Calculated properties

rev-vdW-DF2 predicts that AlNH2 [Cm] has a mean distance between the Al site and its first-shell neighbors of 1.618 angstrom.

r²SCAN predicts that La$_2$Al$_2$TeSe$_3$ [Pm, no. 6] has a mean distance between the Al site and its first-shell neighbors of 2.529 angstrom.